First-principles data

| Compound | Case | Functional | Remark | Isotropic ⁹¹Zr hyperfine coupling a [MHz] |
|---|---|---|---|---|
| monoclinic zirconium(IV) oxide | gallium–germanium defect pair (Ga_Zr–Ge_Zr), charge 0, spin 1/2, about C1 symmetry, nucleus: Zr with 7 O at 2.04 to 2.37 Å, 4.83 Å from the atom with the most spin | r²SCAN on HSE06 geometries | a lower, rearranged state exists; the isotropic part is numerically unsure by about 3 MHz; the isotropic part lacks core polarization; in a test radical the isotropic part was over 25% off the all-electron value | -1.24 |